r2SCAN+rVV10 run on BiScSnO6 [Pnc2] finished: calculated minimum direct band gap = 1.57 eV
r2SCAN run on AgInGeS4 [Pna21] finished: V/N = 24 Å3/atom
HSE06 run on SrCa2O3 [Fddd] finished: calculated bandgap energy = 5.1 eV
r2SCAN+U run on Ni23RuO24 [P-3m1] finished: ΔEf = -1.2 eV atom⁻¹
HSE06 run on Al1 O6 V1 Y2 [P21/c, No. 14] finished: calculated minimum direct band gap = 2.97 eV, calculated E_gap with SO coupling = 2.87 eV
RPBE run on Ni9 P1 Pa2 [Immm, No. 71], compare: mixture finished: V0 (RPBE) = 13.71 Å3/atom, E_form (GGA-RPBE) = -0.507 eV atom⁻¹
r2SCAN run on C4 Mo1 Ta3 [Pm-3m, No. 221] finished: K0 = 341 GPa
a search for surface states (r2SCAN) run on Al2 S3 [R-3c, No. 167], face: (0 1 2) finished: calculated energy range of the band gap covered by surface states = 0.04 eV, calculated energy by which filled surface states extend into the bandgap = 0.04 eV, calculated energy depth to which empty surface states extend into the bandgap = 0.00 eV
r2SCAN run on (001)-oriented ordered ZrSiTe0.5Se0.5 surface [P4mm, No. 99] (remark: on the Se side of (001), nearest to Se and Zr) finished: kinetic barrier to dissociative adsorption of H2 gas with the r2SCAN meta-GGA = 2.07 eV, ETS for H2 dissociation in r2SCAN = 2.07 eV, dissociative chemisorption energy of H2 with fragments on neighbouring sites at the r²SCAN level = 1.81 eV
r2SCAN+U run on FeCr2O4 [I41/amd] finished: mass density = 5.02 g/cm^3, formation energy with respect to competing phases = -49 meV/atom [experiment: FeCr2O4 (Fd-3m): density = 5.09 g/cm³ (293 K)]
r2SCAN run on Cu1 S7 Sc3 Si1 [P63, No. 173] finished: V/N = 18 Å3/atom
r2SCAN run on Al1 Bi1 O6 W1 [P31c, No. 159] finished: V/N = 13 Å3/atom
r2SCAN run on (10-14)-oriented Al1 F6 Lu1 surface [R-3, No. 148] finished: surface energy = 1.0 J/m^2
r2SCAN run on As1 Cu2 Li4 S8 Sb1 [P-4, No. 81] finished: modulus of rigidity (G) = 20 GPa, modulus of elasticity in tension = 51 GPa
r2SCAN run on Zr12Co15Al32 [R-3m] finished: ΔEf = -0.6 eV atom⁻¹
r2SCAN run on Ca2 Cu2 Si1 [I4/mmm, No. 139] finished: modulus of rigidity (G) = 21 GPa, modulus of elasticity in tension = 57 GPa
the study of a defect (r2SCAN+rVV10, against HSE06's band edges) run on In2Se3 [R3m], interstitial H finished: defect formation energy (DFE) with EF at the center of the band gap, under defect-favoring growth conditions = 0.68 eV
r2SCAN run on YBiO3 [Ibca], no spin finished: mass density = 7.17 g/cm^3, crystal binding energy relative to isolated atoms = 5.50 eV atom⁻¹
r2SCANh run on As1 Ca2 O24 S6 Sn1 [R3, No. 146] finished: ΔEf = -1.7 eV atom⁻¹
HSE06 run on In1 O56 P16 Tl31 [P3, No. 143] finished: calculated bandgap energy = 2.8 eV
r2SCAN run on LaIn5(BO3)6 [P-3], neutral O vacancy, O-rich finished: ΔEf = 5.5 eV
HSE06 run on Mg14 Se16 Sn1 [I4/mmm, No. 139] finished: calculated bandgap energy = 1.4 eV
r2SCAN run on Mn3GaC [Cmcm] finished: calculated bandgap energy = 0.0 eV
HSE06 run on Al3 Ba1 N4 Na1 [P-1, No. 2] finished: calculated bandgap energy = 3.9 eV
r2SCAN run on Ni6 Si1 Te2 [I4mm, No. 107] finished: ΔEf = -0.3 eV atom⁻¹
r2SCAN run on F1 Li7 O3 [P-3m1, No. 164] finished: mass density = 2.11 g/cm^3, formation energy with respect to competing phases = 16 meV/atom, crystal binding energy relative to isolated atoms = 4.04 eV atom⁻¹
r2SCAN+rVV10 run on F1 O2 V1 [P4/n, No. 85] finished: ΔEf = -2.6 eV atom⁻¹
r2SCAN run on Ge4 Ti5 [P41212, No. 92] finished: mass density = 6.11 g/cm^3, formation energy with respect to competing phases = -19 meV/atom, crystal binding energy relative to isolated atoms = 5.05 eV atom⁻¹, total DOS at the Fermi energy = 0.66 per eV per atom
r2SCAN run on HfTi2Nb2C4As [P63/mmc] finished: net spin moment = 0.0 μ_B/atom
a learned potential, on slabs that it relaxed and DFT didn't run on Ba1 La1 Zn3 [Cmcm, No. 63] finished: ⟨γ⟩_Wulff (MLIP-relaxed slabs, not DFT-relaxed) = 0.56 J/m^2, surface area share of the dominant form in the equilibrium morphology (slabs relaxed by ML potential, not DFT) = 50 %, equilibrium morphology flatness from MLFF-optimised slabs without DFT re-optimisation = 2.14, equilibrium morphology elongation (slabs optimised with an ML potential, not with DFT) = 1.17, Wulff particle sphericity Ψ (surface slabs relaxed by a machine-learning force field, not DFT) = 0.82
DD-r2SCANH with spin-orbit coupling run on Cd1 Lu2 Se4 [Imma, No. 74] finished: calculated bandgap energy = 2.1 eV
r2SCAN+rVV10 run on (100)-oriented ordered In0.25Ga0.75Sb surface [P-43m, No. 215] finished: surface energy = 0.8 J/m^2